DFT results

At the r2SCAN level, Zn on La's site in hexagonal La2O3 (space group P-3m1) (net spin 0 μB at charge -1 and 1 μB at charge -2) (remark: one charge is never the lowest (negative U); from an extrapolated curve; such values missed their lab check) shows an E(q = -2, R_eq of q = -1) − E(q = -2, R_eq of q = -2) of 1.04 eV. At the r2SCAN level, N_Si in β-silicon nitride (net magnetization 1 μB (q = -4), 0 μB (q = -5)) (remark: one charge is never the lowest (negative U); the same atoms are lower as another defect; an unsure charge correction; such values missed their lab check) shows an E(q = -4, R_eq of q = -5) − E(q = -4, R_eq of q = -4) of 1.37 eV, a mean number of phonons emitted (Huang–Rhys factor) on relaxing in charge state -4 from the charge -5 geometry of 32, an effective phonon frequency ħΩ for charge state -4 in the -4/-5 configuration coordinate diagram of 39 meV, an E(q = -5, R_eq of q = -4) − E(q = -5, R_eq of q = -5) of 1.21 eV, a mean number of phonons emitted (Huang–Rhys factor) on relaxing in charge state -5 from the charge -4 geometry of 26 and an effective phonon frequency ħΩ for charge state -5 in the -4/-5 configuration coordinate diagram of 41 meV. According to r2SCAN, As_Hf in m-hafnium oxide (net magnetization 0 μB (q = -3), 1 μB (q = -4)) (remark: one charge is never the lowest (negative U); the same atoms are lower as another defect; a lower electronic state was found; it has rearranged away from the named sites; one charge would lose its carrier to a band; from an extrapolated curve; such values missed their lab check) has an E(q = -4, R_eq of q = -3) − E(q = -4, R_eq of q = -4) of 3.01 eV. At the HISS level, B on Si's site next to Zn on Si's site in diamond cubic Si (space group Fd-3m) (net spin 0 μB at charge -1 and 1 μB at charge -2) (remark: the pair isn't bound at some charges; such values missed their lab check) shows an E(q = -1, R_eq of q = -2) − E(q = -1, R_eq of q = -1) of 0.36 eV, a mean number of phonons emitted (Huang–Rhys factor) on relaxing in charge state -1 from the charge -2 geometry of 23, an effective phonon frequency ħΩ for charge state -1 in the -1/-2 configuration coordinate diagram of 16 meV, an E(q = -2, R_eq of q = -1) − E(q = -2, R_eq of q = -2) of 0.28 eV, a mean number of phonons emitted (Huang–Rhys factor) on relaxing in charge state -2 from the charge -1 geometry of 17 and an effective phonon frequency ħΩ for charge state -2 in the -1/-2 configuration coordinate diagram of 17 meV. At the r2SCAN level, the V_O–Sn_In complex in InGaZnO4 (IGZO) (space group P2/m) (ordered cation arrangement, In site coordinated by 6 O (mean bond 2.19 Å), O site coordinated by 1 Ga + 3 In (mean bond 2.15 Å), magnetization 0 μB in the +3 charge state and 1 μB in the +2 charge state, metastable geometry in the +2 charge state) (remark: one charge is never the lowest (negative U); the pair isn't bound at some charges; from an extrapolated curve; such values missed their lab check) shows an E(q = +2, R_eq of q = +3) − E(q = +2, R_eq of q = +2) of 0.83 eV. According to HSE06, C_O in α-quartz silica (space group P3221) (net magnetization 2 μB (q = 0), 1 μB (q = -1)) (remark: such values missed their lab check) has an E(q = 0, R_eq of q = -1) − E(q = 0, R_eq of q = 0) of 1.33 eV, a mean number of phonons emitted (Huang–Rhys factor) on relaxing in charge state 0 from the charge -1 geometry of 27, an effective phonon frequency ħΩ for charge state 0 in the 0/-1 configuration coordinate diagram of 42 meV, an E(q = -1, R_eq of q = 0) − E(q = -1, R_eq of q = -1) of 1.31 eV, a mean number of phonons emitted (Huang–Rhys factor) on relaxing in charge state -1 from the charge 0 geometry of 27 and an effective phonon frequency ħΩ for charge state -1 in the 0/-1 configuration coordinate diagram of 41 meV. At the HISS level, N_Ga in wurtzite gallium nitride (net magnetization 1 μB (q = +1), 0 μB (q = 0)) (remark: such values missed their lab check) shows an E(q = +1, R_eq of q = 0) − E(q = +1, R_eq of q = +1) of 0.76 eV, a mean number of phonons emitted (Huang–Rhys factor) on relaxing in charge state +1 from the charge 0 geometry of 16, an effective phonon frequency ħΩ for charge state +1 in the +1/0 configuration coordinate diagram of 41 meV, an E(q = 0, R_eq of q = +1) − E(q = 0, R_eq of q = 0) of 0.72 eV, a mean number of phonons emitted (Huang–Rhys factor) on relaxing in charge state 0 from the charge +1 geometry of 17 and an effective phonon frequency ħΩ for charge state 0 in the +1/0 configuration coordinate diagram of 38 meV. According to r2SCAN, interstitial C in beta-Ga2O3 (space group C2/m) (net spin 1 μB at charge +3 and 0 μB at charge +2, in a metastable form at charge +2) (remark: one charge is never the lowest (negative U); from an extrapolated curve; such values missed their lab check) has an E(q = +2, R_eq of q = +3) − E(q = +2, R_eq of q = +2) of 1.76 eV. At the HSE06 level, F_C in C (carbon) (space group Fd-3m) (net magnetization 0 μB (q = +1), 1 μB (q = 0)) (remark: such values missed their lab check) shows an E(q = +1, R_eq of q = 0) − E(q = +1, R_eq of q = +1) of 0.14 eV, a mean number of phonons emitted (Huang–Rhys factor) on relaxing in charge state +1 from the charge 0 geometry of 3.0, an effective phonon frequency ħΩ for charge state +1 in the +1/0 configuration coordinate diagram of 48 meV, an E(q = 0, R_eq of q = +1) − E(q = 0, R_eq of q = 0) of 0.26 eV, a mean number of phonons emitted (Huang–Rhys factor) on relaxing in charge state 0 from the charge +1 geometry of 4.0 and an effective phonon frequency ħΩ for charge state 0 in the +1/0 configuration coordinate diagram of 65 meV. At the DD-r2SCAN level, Be_C in 4H-silicon carbide (quasi-cubic (k) C site, total magnetic moment 0 μB for q = +2 and 1 μB for q = +1, metastable configuration for q = +1) (remark: it has rearranged away from the named sites; one charge is never the lowest (negative U); such values missed their lab check) shows an E(q = +2, R_eq of q = +1) − E(q = +2, R_eq of q = +2) of 0.54 eV, a mean number of phonons emitted (Huang–Rhys factor) on relaxing in charge state +2 from the charge +1 geometry of 12, an effective phonon frequency ħΩ for charge state +2 in the +2/+1 configuration coordinate diagram of 39 meV, an E(q = +1, R_eq of q = +2) − E(q = +1, R_eq of q = +1) of 0.51 eV, a mean number of phonons emitted (Huang–Rhys factor) on relaxing in charge state +1 from the charge +2 geometry of 12 and an effective phonon frequency ħΩ for charge state +1 in the +2/+1 configuration coordinate diagram of 37 meV. At the DD-r2SCAN level, C_i in α-alumina (total magnetic moment 1 μB for q = +1 and 0 μB for q = 0, metastable configuration at q = 0) (remark: one charge is never the lowest (negative U); such values missed their lab check) shows an E(q = +1, R_eq of q = 0) − E(q = +1, R_eq of q = +1) of 2.37 eV and an E(q = 0, R_eq of q = +1) − E(q = 0, R_eq of q = 0) of 3.23 eV. According to r2SCAN, Zn_Si in sinoite (disilicon dinitride oxide) (total magnetic moment 3 μB for q = +1 and 2 μB for q = 0, metastable configuration at q = 0) (remark: the spin is unsure; from an extrapolated curve; such values missed their lab check) has an E(q = +1, R_eq of q = 0) − E(q = +1, R_eq of q = +1) of 0.49 eV and a mean number of phonons emitted (Huang–Rhys factor) on relaxing in charge state +1 from the charge 0 geometry of 7.3.